{"compound": "SrCu₃SO₃", "space_group": "Pm", "method": "r2SCAN", "remark": "doubtful: the cell and its end members may not have kept one structure", "mixing energy relative to SrCu₃O₄ and SrCu₃S₄ in the Cmmm structure [meV per atom]": 124.5}